First-principles data

According to r²SCAN, orthorhombic La3IrIn2 (space group Cmmm) has a per-atom electron population of the occupied La(5d) states of 2.1, a barycentre of the filled part of the La 5d band referenced to the Fermi energy of -2.07 eV, a per-atom electron population of the occupied La(4f) states of 0.2, a barycentre of the filled part of the La 4f band referenced to the Fermi energy of -1.76 eV, a per-atom electron population of the occupied Ir(5d) states of 7.9 and a barycentre of the filled part of the Ir 5d band referenced to the Fermi energy of -2.86 eV.
At the r²SCAN level, tetragonal MnFe (space group P4/mmm) shows a per-atom electron population of the occupied Mn(3d) states of 5.6, a barycentre of the filled part of the Mn 3d band referenced to the Fermi energy of -3.21 eV, a per-atom electron population of the occupied Fe(3d) states of 6.8 and a barycentre of the filled part of the Fe 3d band referenced to the Fermi energy of -2.64 eV.
At the r²SCAN level, cubic Y4ZnBi (space group F-43m) shows a per-atom electron population of the occupied Y(4d) states of 2.1, a barycentre of the filled part of the Y 4d band referenced to the Fermi energy of -1.40 eV, a per-atom electron population of the occupied Zn(3d) states of 9.9, a barycentre of the filled part of the Zn 3d band referenced to the Fermi energy of -7.09 eV, a per-atom electron population of the occupied Bi(6s) states of 1.6 and a barycentre of the filled part of the Bi 6s band referenced to the Fermi energy of -11.36 eV.
At the r²SCAN level, orthorhombic Y6Zn2Sb (space group Immm) shows a per-atom electron population of the occupied Y(4d) states of 2.2, a barycentre of the filled part of the Y 4d band referenced to the Fermi energy of -1.36 eV, a per-atom electron population of the occupied Zn(3d) states of 9.9, a barycentre of the filled part of the Zn 3d band referenced to the Fermi energy of -7.18 eV, a per-atom electron population of the occupied Sb(5s) states of 1.6 and a barycentre of the filled part of the Sb 5s band referenced to the Fermi energy of -9.96 eV.
According to r2SCAN+U, Cu2VO4(OH) (space group P212121) has a per-atom electron population of the occupied Cu(3d) states of 9.2, an occupied Cu 3d band center relative to the valence band maximum of -3.37 eV, a per-atom electron population of the occupied V(3d) states of 2.9, an occupied V 3d band center relative to the valence band maximum of -3.40 eV, a per-atom electron population of the occupied O(2p) states of 5.0 and an occupied O 2p band center relative to the valence band maximum of -2.95 eV.
At the r²SCAN level, ScMg2 (space group I4/mmm) shows a per-atom electron population of the occupied Sc(3d) states of 2.1 and a barycentre of the filled part of the Sc 3d band referenced to the Fermi energy of -0.98 eV.
According to r²SCAN, tetragonal Sr2Cu3AgGe4 (space group P-4m2) has a per-atom electron population of the occupied Cu(3d) states of 9.7, a barycentre of the filled part of the Cu 3d band referenced to the Fermi energy of -3.24 eV, a per-atom electron population of the occupied Ag(4d) states of 9.7, a barycentre of the filled part of the Ag 4d band referenced to the Fermi energy of -5.30 eV, a per-atom electron population of the occupied Ge(4s) states of 1.6 and a barycentre of the filled part of the Ge 4s band referenced to the Fermi energy of -8.37 eV.
At the r²SCAN level, tetragonal Ti2Co2RhIrSi2 (space group P-4m2) shows a per-atom electron population of the occupied Ir(5d) states of 8.0, a barycentre of the filled part of the Ir 5d band referenced to the Fermi energy of -4.32 eV, a per-atom electron population of the occupied Si(3p) states of 3.2 and a barycentre of the filled part of the Si 3p band referenced to the Fermi energy of -4.98 eV.
According to r²SCAN, orthorhombic FeNi3 (space group Pmmn) has a per-atom electron population of the occupied Fe(3d) states of 6.6, a barycentre of the filled part of the Fe 3d band referenced to the Fermi energy of -3.49 eV, a per-atom electron population of the occupied Ni(3d) states of 8.8 and a barycentre of the filled part of the Ni 3d band referenced to the Fermi energy of -2.40 eV.
According to r²SCAN, LaAgAu (space group P-6m2) has a per-atom electron population of the occupied La(5d) states of 2.2, a barycentre of the filled part of the La 5d band referenced to the Fermi energy of -2.40 eV, a per-atom electron population of the occupied La(4f) states of 0.2, a barycentre of the filled part of the La 4f band referenced to the Fermi energy of -2.05 eV, a per-atom electron population of the occupied Ag(4d) states of 9.8 and a barycentre of the filled part of the Ag 4d band referenced to the Fermi energy of -5.09 eV.
At the r²SCAN level, Hf3Mn2Ga (space group P4/mmm) shows a per-atom electron population of the occupied Ga(4p) states of 2.4 and a barycentre of the filled part of the Ga 4p band referenced to the Fermi energy of -2.81 eV.
At the r²SCAN level, monoclinic TlPbVO5 (space group C2/c) shows a per-atom electron population of the occupied Tl(6s) states of 0.8, an occupied Tl 6s band center relative to the valence band maximum of -5.17 eV, a per-atom electron population of the occupied Tl(6p) states of 0.7, an occupied Tl 6p band center relative to the valence band maximum of -3.19 eV, a per-atom electron population of the occupied Pb(6s) states of 1.8 and an occupied Pb 6s band center relative to the valence band maximum of -5.04 eV.
According to r2SCAN+U, tetragonal NaCePuCl6 (space group P4_2nm) has a per-atom electron population of the occupied Ce(5d) states of 1.1, an occupied Ce 5d band center relative to the valence band maximum of -5.96 eV, a per-atom electron population of the occupied Ce(4f) states of 1.3, an occupied Ce 4f band center relative to the valence band maximum of -1.54 eV, a per-atom electron population of the occupied Pu(6d) states of 1.0 and an occupied Pu 6d band center relative to the valence band maximum of -5.87 eV.
According to r2SCAN+rVV10, triclinic C19H11Cl2CuN3OS2 (space group P-1) has a per-atom electron population of the occupied Cl(3p) states of 5.7 and an occupied Cl 3p band center relative to the valence band maximum of -1.29 eV.
According to r²SCAN, Y2AuGe (space group Amm2) has a per-atom electron population of the occupied Ge(4p) states of 3.4 and a barycentre of the filled part of the Ge 4p band referenced to the Fermi energy of -2.23 eV.
At the r2SCAN+U level, tetragonal FeZrTaO6 (space group P4_2nm) shows a per-atom electron population of the occupied O(2p) states of 5.0 and an occupied O 2p band center relative to the valence band maximum of -2.55 eV.
According to r²SCAN, orthorhombic ErPdGa2 (space group Cmcm) has a per-atom electron population of the occupied Er(5d) states of 2.1, a barycentre of the filled part of the Er 5d band referenced to the Fermi energy of -2.64 eV, a per-atom electron population of the occupied Pd(4d) states of 9.2, a barycentre of the filled part of the Pd 4d band referenced to the Fermi energy of -3.60 eV, a per-atom electron population of the occupied Ga(4s) states of 1.0 and a barycentre of the filled part of the Ga 4s band referenced to the Fermi energy of -6.78 eV.
According to r2SCAN+U+rVV10, monoclinic MnSnI4 (space group C2/m) has a per-atom electron population of the occupied Mn(3d) states of 5.2, an occupied Mn 3d band center relative to the valence band maximum of -4.63 eV, a per-atom electron population of the occupied Sn(5s) states of 2.0, an occupied Sn 5s band center relative to the valence band maximum of -5.65 eV, a per-atom electron population of the occupied Sn(5p) states of 1.7 and a per-atom electron population of the occupied I(5p) states of 5.4.
According to r2SCAN+U, monoclinic Na5Ni2(CO3)2(PO4)2 (space group Pm) has a per-atom electron population of the occupied O(2p) states of 5.0 and an occupied O 2p band center relative to the valence band maximum of -3.27 eV.
According to r²SCAN, monoclinic K2CdZrO4 (space group P2/m) has a per-atom electron population of the occupied K(3p) states of 5.9, an occupied K 3p band center relative to the valence band maximum of -12.92 eV, a per-atom electron population of the occupied Cd(4d) states of 9.9, an occupied Cd 4d band center relative to the valence band maximum of -6.68 eV, a per-atom electron population of the occupied Zr(4d) states of 1.8 and an occupied Zr 4d band center relative to the valence band maximum of -3.19 eV.
At the r²SCAN level, Ti2FeCo (space group P4/mmm) shows a per-atom electron population of the occupied Ti(3d) states of 2.9, a barycentre of the filled part of the Ti 3d band referenced to the Fermi energy of -2.25 eV, a per-atom electron population of the occupied Fe(3d) states of 6.9, a barycentre of the filled part of the Fe 3d band referenced to the Fermi energy of -1.97 eV, a per-atom electron population of the occupied Co(3d) states of 7.8 and a barycentre of the filled part of the Co 3d band referenced to the Fermi energy of -2.52 eV.
According to r2SCAN+rVV10, triclinic BaCuGa (space group P-1) has a per-atom electron population of the occupied Ba(5p) states of 6.0, a barycentre of the filled part of the Ba 5p band referenced to the Fermi energy of -14.19 eV, a per-atom electron population of the occupied Cu(3d) states of 9.7, a barycentre of the filled part of the Cu 3d band referenced to the Fermi energy of -3.32 eV, a per-atom electron population of the occupied Ga(4s) states of 1.5 and a barycentre of the filled part of the Ga 4s band referenced to the Fermi energy of -6.05 eV.
At the r²SCAN level, monoclinic Ba2Ga5Sn3 (space group C2/c) shows a per-atom electron population of the occupied Sn(5s) states of 1.4, a barycentre of the filled part of the Sn 5s band referenced to the Fermi energy of -7.56 eV, a per-atom electron population of the occupied Sn(5p) states of 2.8 and a barycentre of the filled part of the Sn 5p band referenced to the Fermi energy of -3.13 eV.
According to r²SCAN, Ag3CrO6 (space group Cmc21) has a per-atom electron population of the occupied Ag(4d) states of 9.4, a barycentre of the filled part of the Ag 4d band referenced to the Fermi energy of -3.30 eV, a per-atom electron population of the occupied Cr(3d) states of 3.9, a barycentre of the filled part of the Cr 3d band referenced to the Fermi energy of -4.93 eV, a per-atom electron population of the occupied O(2p) states of 4.8 and a barycentre of the filled part of the O 2p band referenced to the Fermi energy of -3.68 eV.